Simulation summary

ordered Hf$_{0.5}$Zr$_{0.5}$O$_{2}$ (P$\bar{1}$), Mn interstitial defect, ordered alloy, under the most favorable growth conditions for the defect, Δμ_Mn = 0 eV relative to the elemental phase
functional: r2SCAN with HSE06 band edges
remark: a lower state may be missing; not checked against measurements
E$_{form}$ (E$_{F}$ at midgap): 0.67 eV

zincblende zinc(II) sulfide (F$\bar{4}$3m), Fe interstitial defect, each chemical potential set to the energy per atom of the pure element
functional: rev-vdW-DF2 with HSE06 band edges
remark: a lower state may be missing; not checked against measurements
E$_{form}$ (E$_{F}$ at midgap): 2.86 eV
favoured charge state with the Fermi energy at the middle of the band gap: 1 e

LiNbO3-type lithium tantalate, Ag interstitial defect, each chemical potential set to the energy per atom of the pure element
functional: r2SCAN with HSE06 band edges
remark: a lower state may be missing; the guest may have taken a host atom's site; not checked against measurements
E$_{form}$ (E$_{F}$ at midgap): 2.10 eV
favoured charge state with the Fermi energy at the middle of the band gap: 1 e

rhombohedral lanthanum aluminum oxide, Rh-on-Al substitution, each chemical potential set to the energy per atom of the pure element
functional: rev-vdW-DF2 with HSE06 band edges
remark: not checked against measurements
E$_{form}$ (E$_{F}$ at midgap): 6.60 eV
favoured charge state with the Fermi energy at the middle of the band gap: 0.00 e